Simulation summary

According to MACE-MPA-0 (machine-learned potential), monoclinic Sr$_2$CPNIBr (Pm, monoclinic) has a formation energy of -1.18 eV/atom.